Calculated properties

According to GW (G0W0 from r2SCAN), F$_{6}$MoSc (Fm-3m) has a computed minimum vertical gap between the valence and conduction bands of 5.84 eV, a computed band-gap energy (incl. SOC) of 5.71 eV, a quasiparticle weight at the valence band maximum of 0.77 and a CBM quasiparticle weight Z of 0.78.
According to r2SCAN+rVV10, C$_{11}$H$_{12}$ClN$_{3}$S$_{2}$ (P-1) has a computed minimum vertical gap between the valence and conduction bands of 2.75 eV.
At the r2SCAN+U level, CaCr2(P2O7)2 (P1) shows a computed minimum vertical gap between the valence and conduction bands of 2.88 eV.
At the GW (G0W0 from r2SCAN) level, andalusite-type Al$_{2}$GeO$_{5}$ shows a computed minimum vertical gap between the valence and conduction bands of 7.14 eV, a quasiparticle weight at the valence band maximum of 0.81, a CBM quasiparticle weight Z of 0.86, a computed band-gap energy (incl. SOC) of 7.14 eV and a computed lowest direct bandgap including spin-orbit interaction of 7.14 eV.
According to r2SCAN+rVV10, C$_{7}$H$_{16}$N$_{2}$O$_{4}$ (P2$_{1}$) has a computed minimum vertical gap between the valence and conduction bands of 5.24 eV.
According to HSE, Cs2Pd2RhS4 (Fmmm) has a computed minimum vertical gap between the valence and conduction bands of 1.46 eV.
According to HSE, C$_{11}$H$_{11}$NO$_{2}$ (P2$_{1}$) has a computed minimum vertical gap between the valence and conduction bands of 4.86 eV and a computed band-gap energy (incl. SOC) of 4.80 eV.
At the r2SCAN+rVV10 level, AcCl$_{6}$Na$_{2}$Rb (R3) shows a computed minimum vertical gap between the valence and conduction bands of 5.76 eV and a computed band-gap energy (incl. SOC) of 5.70 eV.